First-principles data

Compound	Space group	Functional	Remark	Energy relative to the composition-weighted average of TiAuIn2 and TiAuGa2 in their P4/mmm forms [meV atom⁻¹]
Ti2Au2InGa3	Fmmm	DFT (LDA)	doubtful: it includes the strain energy of another functional's geometry	27.50